Pca2_1 HfO2 (101) slab in vacuum (6 cation layers), P along [001], double-sided H2O adsorption (3 per face) with 1 H⁺ removed at P+ and re-adsorbed at P−, all per 36 Å² cell
functional: r2SCAN+rVV10
remark: not checked against measurements
expansion (+) or contraction (−) of the 1–2 cation layer spacing relative to bulk (numbering starts at the face the polarization points toward): -9.8 %
expansion (+) or contraction (−) of the 2–3 cation layer spacing relative to bulk (numbering starts at the face the polarization points toward): 4.7 %
expansion (+) or contraction (−) of the 3–4 cation layer spacing relative to bulk (numbering starts at the face the polarization points toward): -2.3 %
expansion (+) or contraction (−) of the 4–5 cation layer spacing relative to bulk (numbering starts at the face the polarization points toward): 1.0 %
expansion (+) or contraction (−) of the 5–6 cation layer spacing relative to bulk (numbering starts at the face the polarization points toward): -1.9 %

Pca2_1 Hf0.5Zr0.5O2 (101) slab in vacuum (6 cation layers), c-axis polarization, plane-by-plane Hf/Zr alternation, 1 extra F⁻ on the + surface and as many F in place of O on the − surface per 37 Å² cell
functional: r2SCAN+rVV10
remark: not checked against measurements
expansion (+) or contraction (−) of the 1–2 cation layer spacing relative to bulk (numbering starts at the face the polarization points toward): -10.0 %
expansion (+) or contraction (−) of the 2–3 cation layer spacing relative to bulk (numbering starts at the face the polarization points toward): 4.4 %
expansion (+) or contraction (−) of the 3–4 cation layer spacing relative to bulk (numbering starts at the face the polarization points toward): -4.4 %
expansion (+) or contraction (−) of the 4–5 cation layer spacing relative to bulk (numbering starts at the face the polarization points toward): 7.1 %
expansion (+) or contraction (−) of the 5–6 cation layer spacing relative to bulk (numbering starts at the face the polarization points toward): -10.1 %

Pca2_1 ZrO2 (011) slab in vacuum (8 cation layers), polar axis along c, under +3% biaxial strain, clean surfaces labeled by the as-cut polarization
functional: r2SCAN+rVV10
remark: this method missed its lab check; the film left that phase as it relaxed, and what it became depends on the search
expansion (+) or contraction (−) of the 1–2 cation layer spacing relative to bulk (numbering starts at the face the polarization points toward): -41.4 %
expansion (+) or contraction (−) of the 2–3 cation layer spacing relative to bulk (numbering starts at the face the polarization points toward): 44.7 %
expansion (+) or contraction (−) of the 3–4 cation layer spacing relative to bulk (numbering starts at the face the polarization points toward): -33.6 %
expansion (+) or contraction (−) of the 4–5 cation layer spacing relative to bulk (numbering starts at the face the polarization points toward): 40.0 %
expansion (+) or contraction (−) of the 5–6 cation layer spacing relative to bulk (numbering starts at the face the polarization points toward): -33.5 %
expansion (+) or contraction (−) of the 6–7 cation layer spacing relative to bulk (numbering starts at the face the polarization points toward): 44.7 %